{"compound": "β-silicon nitride", "space_group": "P63/m", "system": "indium-on-silicon substitution, 1E20 defects/cm3 of charge -3, In shifted off its lattice site (interstitial-like, adjacent vacancy), phonon scattering by carriers not included", "method": "PBEsol (partly with r2SCAN force constants) + T-matrix and Boltzmann transport", "remark": "the same calculation in r2SCAN missed its lab check on dopants that give free carriers; the defect's scattering is probably a little low; this method makes the pure crystal's conductivity far too high", "mode-averaged phonon-defect scattering rate at 2 THz with only the interatomic force constants (IFCs) perturbed [ns⁻¹]": 1.3, "mode-averaged phonon-defect scattering rate at 3 THz with only the interatomic force constants (IFCs) perturbed [ns⁻¹]": 16, "mode-averaged phonon-defect scattering rate at 4 THz with only the interatomic force constants (IFCs) perturbed [ns⁻¹]": 34, "mode-averaged phonon-defect scattering rate at 6 THz with only the interatomic force constants (IFCs) perturbed [ns⁻¹]": 160, "mode-averaged phonon-defect scattering rate at 8 THz with only the interatomic force constants (IFCs) perturbed [ns⁻¹]": 220, "mode-averaged phonon-defect scattering rate at 12 THz with only the interatomic force constants (IFCs) perturbed [ns⁻¹]": 210}
{"compound": "bixbyite indium(III) oxide", "space_group": "Ia-3", "system": "strontium-on-indium substitution, In(S6) site, q = -1, without phonon-carrier scattering, n_def = 1e20 cm⁻³", "method": "HSE06 (partly with r2SCAN force constants) + T-matrix and Boltzmann transport", "remark": "the same calculation in r2SCAN missed its lab check on dopants that give free carriers; the defect's scattering is probably a little low", "mode-averaged phonon-defect scattering rate at 0.5 THz with only the interatomic force constants (IFCs) perturbed [ns⁻¹]": 0.0097, "mode-averaged phonon-defect scattering rate at 1 THz with only the interatomic force constants (IFCs) perturbed [ns⁻¹]": 0.16, "mode-averaged phonon-defect scattering rate at 1.5 THz with only the interatomic force constants (IFCs) perturbed [ns⁻¹]": 2.7, "mode-averaged phonon-defect scattering rate at 2 THz with only the interatomic force constants (IFCs) perturbed [ns⁻¹]": 62, "mode-averaged phonon-defect scattering rate at 3 THz with only the interatomic force constants (IFCs) perturbed [ns⁻¹]": 38, "mode-averaged phonon-defect scattering rate at 4 THz with only the interatomic force constants (IFCs) perturbed [ns⁻¹]": 30}
{"compound": "wurtzite aluminum nitride", "space_group": "P63mc", "system": "titanium-on-aluminum substitution, defects of charge +1 at 1 × 10²⁰ cm⁻³, no scattering by free electrons or holes", "method": "r2SCAN + T-matrix and Boltzmann transport", "remark": "this method missed its lab check on dopants that give free carriers; the defect's scattering is probably a little low", "mode-averaged phonon-defect scattering rate at 2 THz with only the interatomic force constants (IFCs) perturbed [ns⁻¹]": 0.14, "mode-averaged phonon-defect scattering rate at 3 THz with only the interatomic force constants (IFCs) perturbed [ns⁻¹]": 0.71, "mode-averaged phonon-defect scattering rate at 4 THz with only the interatomic force constants (IFCs) perturbed [ns⁻¹]": 2.1, "mode-averaged phonon-defect scattering rate at 6 THz with only the interatomic force constants (IFCs) perturbed [ns⁻¹]": 11, "mode-averaged phonon-defect scattering rate at 8 THz with only the interatomic force constants (IFCs) perturbed [ns⁻¹]": 27, "mode-averaged phonon-defect scattering rate at 12 THz with only the interatomic force constants (IFCs) perturbed [ns⁻¹]": 18}
{"compound": "3C-silicon carbide", "space_group": "F-43m", "system": "interstitial fluorine, defects of charge -1 at 1 × 10²⁰ cm⁻³, no scattering by free electrons or holes", "method": "PBEsol (partly with r2SCAN force constants) + T-matrix and Boltzmann transport", "remark": "the same calculation in r2SCAN missed its lab check on dopants that give free carriers; the defect's scattering is probably a little low", "mode-averaged phonon-defect scattering rate at 2 THz with only the interatomic force constants (IFCs) perturbed [ns⁻¹]": 0.13, "mode-averaged phonon-defect scattering rate at 3 THz with only the interatomic force constants (IFCs) perturbed [ns⁻¹]": 0.68, "mode-averaged phonon-defect scattering rate at 4 THz with only the interatomic force constants (IFCs) perturbed [ns⁻¹]": 2.3, "mode-averaged phonon-defect scattering rate at 6 THz with only the interatomic force constants (IFCs) perturbed [ns⁻¹]": 11, "mode-averaged phonon-defect scattering rate at 8 THz with only the interatomic force constants (IFCs) perturbed [ns⁻¹]": 40, "mode-averaged phonon-defect scattering rate at 12 THz with only the interatomic force constants (IFCs) perturbed [ns⁻¹]": 26}
{"compound": "alpha-gallium(III) nitride", "system": "sodium-on-gallium substitution, defects of charge -2 at 1 × 10²⁰ cm⁻³, no scattering by free electrons or holes", "method": "PBEsol (partly with r2SCAN force constants) + T-matrix and Boltzmann transport", "remark": "the same calculation in r2SCAN missed its lab check on dopants that give free carriers; the defect's scattering is probably a little low", "mode-averaged phonon-defect scattering rate at 1 THz with only the interatomic force constants (IFCs) perturbed [ns⁻¹]": 0.13, "mode-averaged phonon-defect scattering rate at 1.5 THz with only the interatomic force constants (IFCs) perturbed [ns⁻¹]": 0.71, "mode-averaged phonon-defect scattering rate at 2 THz with only the interatomic force constants (IFCs) perturbed [ns⁻¹]": 2.7, "mode-averaged phonon-defect scattering rate at 3 THz with only the interatomic force constants (IFCs) perturbed [ns⁻¹]": 73, "mode-averaged phonon-defect scattering rate at 4 THz with only the interatomic force constants (IFCs) perturbed [ns⁻¹]": 73, "mode-averaged phonon-defect scattering rate at 6 THz with only the interatomic force constants (IFCs) perturbed [ns⁻¹]": 58}
{"compound": "C", "space_group": "Fd-3m", "system": "La on C's site, charge -1, no free-carrier scattering, 1e20 defects/cm³", "method": "HSE06 (partly with r2SCAN force constants) + T-matrix and Boltzmann transport", "remark": "the same calculation in r2SCAN missed its lab check on dopants that give free carriers; from a small supercell, whose images affect the defect strongly", "mode-averaged phonon-defect scattering rate at 4 THz with only the interatomic force constants (IFCs) perturbed [ns⁻¹]": 2.0, "mode-averaged phonon-defect scattering rate at 6 THz with only the interatomic force constants (IFCs) perturbed [ns⁻¹]": 14, "mode-averaged phonon-defect scattering rate at 8 THz with only the interatomic force constants (IFCs) perturbed [ns⁻¹]": 79, "mode-averaged phonon-defect scattering rate at 12 THz with only the interatomic force constants (IFCs) perturbed [ns⁻¹]": 380, "mode-averaged phonon-defect scattering rate at 16 THz with only the interatomic force constants (IFCs) perturbed [ns⁻¹]": 170, "mode-averaged phonon-defect scattering rate at 24 THz with only the interatomic force constants (IFCs) perturbed [ns⁻¹]": 140}
{"compound": "zinc-blende GeSi", "space_group": "F-43m", "system": "interstitial H, ordered model, charge -1, no free-carrier scattering, 1e20 defects/cm³", "method": "HSE06 (partly with r2SCAN force constants) + T-matrix and Boltzmann transport", "remark": "the same calculation in r2SCAN missed its lab check on dopants that give free carriers; from a small supercell, whose images affect the defect strongly; the real, disordered material conducts heat much less well", "mode-averaged phonon-defect scattering rate at 0.5 THz with only the interatomic force constants (IFCs) perturbed [ns⁻¹]": 0.0051, "mode-averaged phonon-defect scattering rate at 1 THz with only the interatomic force constants (IFCs) perturbed [ns⁻¹]": 0.089, "mode-averaged phonon-defect scattering rate at 1.5 THz with only the interatomic force constants (IFCs) perturbed [ns⁻¹]": 0.55, "mode-averaged phonon-defect scattering rate at 2 THz with only the interatomic force constants (IFCs) perturbed [ns⁻¹]": 2.8, "mode-averaged phonon-defect scattering rate at 3 THz with only the interatomic force constants (IFCs) perturbed [ns⁻¹]": 44, "mode-averaged phonon-defect scattering rate at 4 THz with only the interatomic force constants (IFCs) perturbed [ns⁻¹]": 24}
{"compound": "indium gallium zinc oxide", "space_group": "R3m", "system": "beryllium-on-gallium substitution, ordered model, q = -1, n_def = 1×10²⁰ cm⁻³, without phonon-carrier scattering", "method": "r2SCAN + T-matrix and Boltzmann transport", "remark": "this method missed its lab check on dopants that give free carriers; the defect's scattering is probably a little low; the real, disordered material conducts heat much less well", "mode-averaged phonon-defect scattering rate at 0.5 THz with only the interatomic force constants (IFCs) perturbed [ns⁻¹]": 0.020, "mode-averaged phonon-defect scattering rate at 1 THz with only the interatomic force constants (IFCs) perturbed [ns⁻¹]": 0.26, "mode-averaged phonon-defect scattering rate at 1.5 THz with only the interatomic force constants (IFCs) perturbed [ns⁻¹]": 1.4, "mode-averaged phonon-defect scattering rate at 2 THz with only the interatomic force constants (IFCs) perturbed [ns⁻¹]": 6.0, "mode-averaged phonon-defect scattering rate at 3 THz with only the interatomic force constants (IFCs) perturbed [ns⁻¹]": 47, "mode-averaged phonon-defect scattering rate at 4 THz with only the interatomic force constants (IFCs) perturbed [ns⁻¹]": 75}
{"compound": "cubic boron arsenide", "space_group": "F-43m", "system": "interstitial nitrogen, defects of charge +1 at 1 × 10²⁰ cm⁻³, no scattering by free electrons or holes", "method": "HSE06 (partly with r2SCAN force constants) + T-matrix and Boltzmann transport", "remark": "the same calculation in r2SCAN missed its lab check on dopants that give free carriers; from a small supercell, whose images affect the defect strongly; rough, as an atom is too loosely held to be harmonic", "mode-averaged phonon-defect scattering rate at 1.5 THz with only the interatomic force constants (IFCs) perturbed [ns⁻¹]": 0.68, "mode-averaged phonon-defect scattering rate at 2 THz with only the interatomic force constants (IFCs) perturbed [ns⁻¹]": 2.7, "mode-averaged phonon-defect scattering rate at 3 THz with only the interatomic force constants (IFCs) perturbed [ns⁻¹]": 30, "mode-averaged phonon-defect scattering rate at 4 THz with only the interatomic force constants (IFCs) perturbed [ns⁻¹]": 130, "mode-averaged phonon-defect scattering rate at 6 THz with only the interatomic force constants (IFCs) perturbed [ns⁻¹]": 51, "mode-averaged phonon-defect scattering rate at 8 THz with only the interatomic force constants (IFCs) perturbed [ns⁻¹]": 33}
{"compound": "diamond cubic silicon", "space_group": "Fd-3m", "system": "interstitial fluorine, defects of charge -1 at 1 × 10²⁰ cm⁻³, no scattering by free electrons or holes", "method": "PBEsol (partly with r2SCAN force constants) + T-matrix and Boltzmann transport", "remark": "the same calculation in r2SCAN missed its lab check on dopants that give free carriers", "mode-averaged phonon-defect scattering rate at 1 THz with only the interatomic force constants (IFCs) perturbed [ns⁻¹]": 0.039, "mode-averaged phonon-defect scattering rate at 1.5 THz with only the interatomic force constants (IFCs) perturbed [ns⁻¹]": 0.25, "mode-averaged phonon-defect scattering rate at 2 THz with only the interatomic force constants (IFCs) perturbed [ns⁻¹]": 1.3, "mode-averaged phonon-defect scattering rate at 3 THz with only the interatomic force constants (IFCs) perturbed [ns⁻¹]": 130, "mode-averaged phonon-defect scattering rate at 4 THz with only the interatomic force constants (IFCs) perturbed [ns⁻¹]": 72, "mode-averaged phonon-defect scattering rate at 6 THz with only the interatomic force constants (IFCs) perturbed [ns⁻¹]": 51}
{"compound": "zinc-blende InAs", "space_group": "F-43m", "system": "F on As's site, neutral, F relaxed off the site, like an interstitial beside a vacancy, 1e20 defects/cm³", "method": "PBEsol (partly with r2SCAN force constants) + T-matrix and Boltzmann transport", "remark": "the same calculation in r2SCAN missed its lab check; the host's gap nearly or wholly closes in this functional; rough, as an atom is too loosely held to be harmonic", "mode-averaged phonon-defect scattering rate at 0.5 THz with only the interatomic force constants (IFCs) perturbed [ns⁻¹]": 1.4, "mode-averaged phonon-defect scattering rate at 1 THz with only the interatomic force constants (IFCs) perturbed [ns⁻¹]": 55, "mode-averaged phonon-defect scattering rate at 1.5 THz with only the interatomic force constants (IFCs) perturbed [ns⁻¹]": 65, "mode-averaged phonon-defect scattering rate at 2 THz with only the interatomic force constants (IFCs) perturbed [ns⁻¹]": 60}
{"compound": "beta-gallium(III) oxide", "space_group": "C2/m", "system": "sulfur-on-oxygen substitution, O_3c site (2 oct. Ga nearest neighbors), charge-neutral, defect conc. 1E20/cm³", "method": "PBEsol (partly with r2SCAN force constants) + T-matrix and Boltzmann transport", "remark": "the same calculation in r2SCAN missed its lab check", "mode-averaged phonon-defect scattering rate at 1.5 THz with only the interatomic force constants (IFCs) perturbed [ns⁻¹]": 0.44, "mode-averaged phonon-defect scattering rate at 2 THz with only the interatomic force constants (IFCs) perturbed [ns⁻¹]": 2.4, "mode-averaged phonon-defect scattering rate at 3 THz with only the interatomic force constants (IFCs) perturbed [ns⁻¹]": 15, "mode-averaged phonon-defect scattering rate at 4 THz with only the interatomic force constants (IFCs) perturbed [ns⁻¹]": 46, "mode-averaged phonon-defect scattering rate at 6 THz with only the interatomic force constants (IFCs) perturbed [ns⁻¹]": 49}
{"compound": "zinc-blende BP", "space_group": "F-43m", "system": "O on P's site, charge -1, O relaxed off the site, no free-carrier scattering, 1e20 defects/cm³", "method": "HSE06 (partly with r2SCAN force constants) + T-matrix and Boltzmann transport", "remark": "the same calculation in r2SCAN missed its lab check on dopants that give free carriers; from a small supercell, whose images affect the defect strongly", "mode-averaged phonon-defect scattering rate at 1.5 THz with only the interatomic force constants (IFCs) perturbed [ns⁻¹]": 0.25, "mode-averaged phonon-defect scattering rate at 2 THz with only the interatomic force constants (IFCs) perturbed [ns⁻¹]": 0.93, "mode-averaged phonon-defect scattering rate at 3 THz with only the interatomic force constants (IFCs) perturbed [ns⁻¹]": 11, "mode-averaged phonon-defect scattering rate at 4 THz with only the interatomic force constants (IFCs) perturbed [ns⁻¹]": 220, "mode-averaged phonon-defect scattering rate at 6 THz with only the interatomic force constants (IFCs) perturbed [ns⁻¹]": 120, "mode-averaged phonon-defect scattering rate at 8 THz with only the interatomic force constants (IFCs) perturbed [ns⁻¹]": 120}
{"compound": "alpha-germanium", "system": "interstitial phosphorus, defects of charge +1 at 1 × 10²⁰ cm⁻³, no scattering by free electrons or holes", "method": "HSE06 (partly with r2SCAN force constants) + T-matrix and Boltzmann transport", "remark": "the same calculation in r2SCAN missed its lab check on dopants that give free carriers; from a small supercell, whose images affect the defect strongly", "mode-averaged phonon-defect scattering rate at 0.5 THz with only the interatomic force constants (IFCs) perturbed [ns⁻¹]": 0.98, "mode-averaged phonon-defect scattering rate at 1 THz with only the interatomic force constants (IFCs) perturbed [ns⁻¹]": 77, "mode-averaged phonon-defect scattering rate at 1.5 THz with only the interatomic force constants (IFCs) perturbed [ns⁻¹]": 71, "mode-averaged phonon-defect scattering rate at 2 THz with only the interatomic force constants (IFCs) perturbed [ns⁻¹]": 88, "mode-averaged phonon-defect scattering rate at 3 THz with only the interatomic force constants (IFCs) perturbed [ns⁻¹]": 73, "mode-averaged phonon-defect scattering rate at 4 THz with only the interatomic force constants (IFCs) perturbed [ns⁻¹]": 37}
{"compound": "boron nitride", "space_group": "F-43m", "system": "antimony-on-boron substitution, charge state +1, 1 unpaired electron, free-carrier scattering neglected, defect concentration 1 × 10²⁰ cm⁻³", "method": "r2SCAN + T-matrix and Boltzmann transport", "remark": "this method missed its lab check on dopants that give free carriers; the defect's scattering is probably a little low; leaves out scattering by the defect's spin or reorientation", "mode-averaged phonon-defect scattering rate at 3 THz with only the interatomic force constants (IFCs) perturbed [ns⁻¹]": 0.41, "mode-averaged phonon-defect scattering rate at 4 THz with only the interatomic force constants (IFCs) perturbed [ns⁻¹]": 1.4, "mode-averaged phonon-defect scattering rate at 6 THz with only the interatomic force constants (IFCs) perturbed [ns⁻¹]": 9.2, "mode-averaged phonon-defect scattering rate at 8 THz with only the interatomic force constants (IFCs) perturbed [ns⁻¹]": 45, "mode-averaged phonon-defect scattering rate at 12 THz with only the interatomic force constants (IFCs) perturbed [ns⁻¹]": 240, "mode-averaged phonon-defect scattering rate at 16 THz with only the interatomic force constants (IFCs) perturbed [ns⁻¹]": 150}
{"compound": "alpha-Al2O3", "space_group": "R-3c", "system": "Sn on Al's site, charge -1, no free-carrier scattering, 1e20 defects/cm³", "method": "r2SCAN + T-matrix and Boltzmann transport", "remark": "this method missed its lab check on dopants that give free carriers; the defect's scattering is probably a little low", "mode-averaged phonon-defect scattering rate at 2 THz with only the interatomic force constants (IFCs) perturbed [ns⁻¹]": 0.80, "mode-averaged phonon-defect scattering rate at 3 THz with only the interatomic force constants (IFCs) perturbed [ns⁻¹]": 3.9, "mode-averaged phonon-defect scattering rate at 4 THz with only the interatomic force constants (IFCs) perturbed [ns⁻¹]": 12, "mode-averaged phonon-defect scattering rate at 6 THz with only the interatomic force constants (IFCs) perturbed [ns⁻¹]": 130, "mode-averaged phonon-defect scattering rate at 8 THz with only the interatomic force constants (IFCs) perturbed [ns⁻¹]": 180, "mode-averaged phonon-defect scattering rate at 12 THz with only the interatomic force constants (IFCs) perturbed [ns⁻¹]": 230}
{"compound": "zinc-blende GaSb", "space_group": "F-43m", "system": "Zn on Ga's site, charge -1, no free-carrier scattering, 1e20 defects/cm³", "method": "r2SCAN + T-matrix and Boltzmann transport", "remark": "this method missed its lab check on dopants that give free carriers; the defect's scattering is probably a little low", "mode-averaged phonon-defect scattering rate at 0.5 THz with only the interatomic force constants (IFCs) perturbed [ns⁻¹]": 0.0084, "mode-averaged phonon-defect scattering rate at 1 THz with only the interatomic force constants (IFCs) perturbed [ns⁻¹]": 0.21, "mode-averaged phonon-defect scattering rate at 1.5 THz with only the interatomic force constants (IFCs) perturbed [ns⁻¹]": 3.7, "mode-averaged phonon-defect scattering rate at 2 THz with only the interatomic force constants (IFCs) perturbed [ns⁻¹]": 7.2, "mode-averaged phonon-defect scattering rate at 3 THz with only the interatomic force constants (IFCs) perturbed [ns⁻¹]": 0.39}
{"compound": "wurtzite ZnO", "space_group": "P63mc", "system": "Hf on Zn's site, charge +2, no free-carrier scattering, 1e20 defects/cm³", "method": "r2SCAN + T-matrix and Boltzmann transport", "remark": "this method missed its lab check on dopants that give free carriers; the defect's scattering is probably a little low; the change in the bonds probably reaches beyond the atoms calculated", "mode-averaged phonon-defect scattering rate at 1.5 THz with only the interatomic force constants (IFCs) perturbed [ns⁻¹]": 76, "mode-averaged phonon-defect scattering rate at 2 THz with only the interatomic force constants (IFCs) perturbed [ns⁻¹]": 46, "mode-averaged phonon-defect scattering rate at 3 THz with only the interatomic force constants (IFCs) perturbed [ns⁻¹]": 39, "mode-averaged phonon-defect scattering rate at 4 THz with only the interatomic force constants (IFCs) perturbed [ns⁻¹]": 34}
{"compound": "MgO", "space_group": "Fm-3m", "system": "Nb on Mg's site, charge +3, no free-carrier scattering, 1e20 defects/cm³", "method": "PBEsol (partly with r2SCAN force constants) + T-matrix and Boltzmann transport", "remark": "the same calculation in r2SCAN missed its lab check on dopants that give free carriers; the defect's scattering is probably a little low", "mode-averaged phonon-defect scattering rate at 2 THz with only the interatomic force constants (IFCs) perturbed [ns⁻¹]": 0.67, "mode-averaged phonon-defect scattering rate at 3 THz with only the interatomic force constants (IFCs) perturbed [ns⁻¹]": 2.9, "mode-averaged phonon-defect scattering rate at 4 THz with only the interatomic force constants (IFCs) perturbed [ns⁻¹]": 7.3, "mode-averaged phonon-defect scattering rate at 6 THz with only the interatomic force constants (IFCs) perturbed [ns⁻¹]": 81, "mode-averaged phonon-defect scattering rate at 8 THz with only the interatomic force constants (IFCs) perturbed [ns⁻¹]": 160, "mode-averaged phonon-defect scattering rate at 12 THz with only the interatomic force constants (IFCs) perturbed [ns⁻¹]": 240}
{"compound": "zinc-blende AlAs", "space_group": "F-43m", "system": "Li on Al's site, charge -2, no free-carrier scattering, 1e20 defects/cm³", "method": "HSE06 (partly with r2SCAN force constants) + T-matrix and Boltzmann transport", "remark": "the same calculation in r2SCAN missed its lab check on dopants that give free carriers; the defect's scattering is probably a little low; the change in the bonds probably reaches beyond the atoms calculated", "mode-averaged phonon-defect scattering rate at 0.5 THz with only the interatomic force constants (IFCs) perturbed [ns⁻¹]": 0.024, "mode-averaged phonon-defect scattering rate at 1 THz with only the interatomic force constants (IFCs) perturbed [ns⁻¹]": 0.44, "mode-averaged phonon-defect scattering rate at 1.5 THz with only the interatomic force constants (IFCs) perturbed [ns⁻¹]": 3.4, "mode-averaged phonon-defect scattering rate at 2 THz with only the interatomic force constants (IFCs) perturbed [ns⁻¹]": 37, "mode-averaged phonon-defect scattering rate at 3 THz with only the interatomic force constants (IFCs) perturbed [ns⁻¹]": 79, "mode-averaged phonon-defect scattering rate at 4 THz with only the interatomic force constants (IFCs) perturbed [ns⁻¹]": 69}
{"compound": "zinc-blende gallium(III) arsenide", "system": "sulfur-on-arsenic substitution, defects of charge +1 at 1 × 10²⁰ cm⁻³, no scattering by free electrons or holes", "method": "PBEsol (partly with r2SCAN force constants) + T-matrix and Boltzmann transport", "remark": "the same calculation in r2SCAN missed its lab check on dopants that give free carriers; the defect's scattering is probably a little low", "mode-averaged phonon-defect scattering rate at 0.5 THz with only the interatomic force constants (IFCs) perturbed [ns⁻¹]": 0.0022, "mode-averaged phonon-defect scattering rate at 1 THz with only the interatomic force constants (IFCs) perturbed [ns⁻¹]": 0.052, "mode-averaged phonon-defect scattering rate at 1.5 THz with only the interatomic force constants (IFCs) perturbed [ns⁻¹]": 0.83, "mode-averaged phonon-defect scattering rate at 2 THz with only the interatomic force constants (IFCs) perturbed [ns⁻¹]": 6.3, "mode-averaged phonon-defect scattering rate at 3 THz with only the interatomic force constants (IFCs) perturbed [ns⁻¹]": 5.2, "mode-averaged phonon-defect scattering rate at 4 THz with only the interatomic force constants (IFCs) perturbed [ns⁻¹]": 10}
{"compound": "zinc-blende indium(III) phosphide", "space_group": "F-43m", "system": "calcium-on-indium substitution, defects of charge -1 at 1 × 10²⁰ cm⁻³, no scattering by free electrons or holes", "method": "r2SCAN + T-matrix and Boltzmann transport", "remark": "this method missed its lab check on dopants that give free carriers; the defect's scattering is probably a little low", "mode-averaged phonon-defect scattering rate at 0.5 THz with only the interatomic force constants (IFCs) perturbed [ns⁻¹]": 0.15, "mode-averaged phonon-defect scattering rate at 1 THz with only the interatomic force constants (IFCs) perturbed [ns⁻¹]": 5.0, "mode-averaged phonon-defect scattering rate at 1.5 THz with only the interatomic force constants (IFCs) perturbed [ns⁻¹]": 120, "mode-averaged phonon-defect scattering rate at 2 THz with only the interatomic force constants (IFCs) perturbed [ns⁻¹]": 55, "mode-averaged phonon-defect scattering rate at 3 THz with only the interatomic force constants (IFCs) perturbed [ns⁻¹]": 31}
{"compound": "monoclinic HfO2", "space_group": "P21/c", "system": "W on Hf's site, charge +2, no free-carrier scattering, 1e20 defects/cm³", "method": "r2SCAN + T-matrix and Boltzmann transport", "remark": "this method missed its lab check on dopants that give free carriers; the defect's scattering is probably a little low; the change in the bonds probably reaches beyond the atoms calculated; the host's anharmonic force constants fit less well than usual", "mode-averaged phonon-defect scattering rate at 1.5 THz with only the interatomic force constants (IFCs) perturbed [ns⁻¹]": 0.90, "mode-averaged phonon-defect scattering rate at 2 THz with only the interatomic force constants (IFCs) perturbed [ns⁻¹]": 3.5, "mode-averaged phonon-defect scattering rate at 3 THz with only the interatomic force constants (IFCs) perturbed [ns⁻¹]": 23, "mode-averaged phonon-defect scattering rate at 4 THz with only the interatomic force constants (IFCs) perturbed [ns⁻¹]": 38, "mode-averaged phonon-defect scattering rate at 6 THz with only the interatomic force constants (IFCs) perturbed [ns⁻¹]": 54, "mode-averaged phonon-defect scattering rate at 8 THz with only the interatomic force constants (IFCs) perturbed [ns⁻¹]": 76}
{"compound": "cubic gallium(III) phosphide", "system": "aluminum-on-gallium substitution, neutral, defect concentration 1 × 10²⁰ cm⁻³", "method": "HSE06 (partly with r2SCAN force constants) + T-matrix and Boltzmann transport", "remark": "the same calculation in r2SCAN missed its lab check", "mode-averaged phonon-defect scattering rate at 0.5 THz with only the interatomic force constants (IFCs) perturbed [ns⁻¹]": 9.7e-05, "mode-averaged phonon-defect scattering rate at 1 THz with only the interatomic force constants (IFCs) perturbed [ns⁻¹]": 0.0019, "mode-averaged phonon-defect scattering rate at 1.5 THz with only the interatomic force constants (IFCs) perturbed [ns⁻¹]": 0.012, "mode-averaged phonon-defect scattering rate at 2 THz with only the interatomic force constants (IFCs) perturbed [ns⁻¹]": 0.056, "mode-averaged phonon-defect scattering rate at 3 THz with only the interatomic force constants (IFCs) perturbed [ns⁻¹]": 0.99}
{"compound": "cubic aluminum antimonide", "system": "interstitial oxygen, defects of charge -2 at 1 × 10²⁰ cm⁻³, no scattering by free electrons or holes", "method": "PBEsol (partly with r2SCAN force constants) + T-matrix and Boltzmann transport", "remark": "the same calculation in r2SCAN missed its lab check on dopants that give free carriers; the defect's scattering is probably a little low", "mode-averaged phonon-defect scattering rate at 0.5 THz with only the interatomic force constants (IFCs) perturbed [ns⁻¹]": 0.18, "mode-averaged phonon-defect scattering rate at 1 THz with only the interatomic force constants (IFCs) perturbed [ns⁻¹]": 3.9, "mode-averaged phonon-defect scattering rate at 1.5 THz with only the interatomic force constants (IFCs) perturbed [ns⁻¹]": 67, "mode-averaged phonon-defect scattering rate at 2 THz with only the interatomic force constants (IFCs) perturbed [ns⁻¹]": 100, "mode-averaged phonon-defect scattering rate at 3 THz with only the interatomic force constants (IFCs) perturbed [ns⁻¹]": 150}
{"compound": "rutile stannic oxide", "space_group": "P42/mnm", "system": "phosphorus-on-tin substitution, defects of charge +1 at 1 × 10²⁰ cm⁻³, no scattering by free electrons or holes", "method": "PBEsol (partly with r2SCAN force constants) + T-matrix and Boltzmann transport", "remark": "the same calculation in r2SCAN missed its lab check on dopants that give free carriers; the defect's scattering is probably a little low", "mode-averaged phonon-defect scattering rate at 1.5 THz with only the interatomic force constants (IFCs) perturbed [ns⁻¹]": 0.65, "mode-averaged phonon-defect scattering rate at 2 THz with only the interatomic force constants (IFCs) perturbed [ns⁻¹]": 2.5, "mode-averaged phonon-defect scattering rate at 3 THz with only the interatomic force constants (IFCs) perturbed [ns⁻¹]": 45, "mode-averaged phonon-defect scattering rate at 4 THz with only the interatomic force constants (IFCs) perturbed [ns⁻¹]": 59, "mode-averaged phonon-defect scattering rate at 6 THz with only the interatomic force constants (IFCs) perturbed [ns⁻¹]": 75, "mode-averaged phonon-defect scattering rate at 8 THz with only the interatomic force constants (IFCs) perturbed [ns⁻¹]": 120}